First-principles data

compound & space group & system & functional & average volume per atom [A^3/atom] \\
\hline
WMoS3Te & Imm2 & -0.75% (010) biaxial strain & MACE-MPA-0+D3(BJ) (machine-learned potential) & 19 \\